Simulation summary

compound; space group; observed; theory; result
RbBe₂P₃O₁₀; C2/c, monoclinic; -; r²SCAN; "ε_inf 2.30; ε_0 − ε_∞ 2.87; refractive index 1.52; optical anisotropy Δn 0.020; below-gap reflectance 0.042; electronic polarizability α_e 15.3 Å³ per formula unit"
ZnSe; P6₃mc, hexagonal; ZnSe (F-43m): electronic permittivity 5.7, refractive index 2.4 (infrared); HSE; "ε_inf 6.01; refractive index 2.45; optical anisotropy Δn 0.006; below-gap reflectance 0.177; electronic polarizability α_e 6.79 Å³ per formula unit"